bare TiN(100), reaction [C2H5S2]* + Ru(tmm)(CO)3 → [C2H5S2]Ru(tmm)(CO)2* + CO (Ru(tmm)(CO)3 = tricarbonyl(trimethylenemethane)ruthenium) at a full inhibitor layer of 1,2-ethanedithiol (bound by ethanedithiol → C2H5S2* + ½ H2; 3.4 per nm²), less one molecule per cell,, 1.78 nm² cell by rev-vdW-DF2//r2SCAN+rVV10 (remark: not checked against measurements; other bonds change too; the reference layer relaxed to a lower form) => reaction energy from the separated reactants to the adsorbed products 0.06 eV, reaction energy from the separated reactants to the separated products 0.24 eV